Formula	Symmetry	Case	Functional	Remark	Result
CdAsP	C2	constrained to the CdSbP lattice	DFT-PBEsol	doubtful: the gap is so narrow that the bands may be inverted	conduction-band effective mass 0.12 m₀
HfCl$_{4}$	P2/c	-	rev-vdW-DF2	doubtful	hole conductivity effective mass (directional harmonic mean) 1.652 m₀
LiScO$_{2}$	P6$_{3}$/mmc	-	SCAN	-	mean atomic volume 12.5 A^3/atom
Si$_{5}$C	Fmmm	-	DFT (r2SCAN)	-	mean atomic volume 18.0 A^3/atom